{"compound": "tetragonal SrRhPdGe2", "space_group": "I-4m2, no. 119", "method": "r2SCAN", "abs(C_Q) for Ge [MHz]": 28.4, "highest nuclear quadrupole resonance frequency of germanium [MHz]": 4.47}
{"compound": "TiCuGaSi", "space_group": "P4/nmm", "method": "r2SCAN", "abs(C_Q) for Cu [MHz]": 0.597, "highest nuclear quadrupole resonance frequency of copper [MHz]": 0.298, "gallium electric field gradient (V_zz) [×10²¹ V/m²]": -0.95, "Ga quadrupolar asymmetry parameter η_Q": 0.00, "abs(C_Q) for Ga [MHz]": 3.91, "highest nuclear quadrupole resonance frequency of gallium [MHz]": 1.96}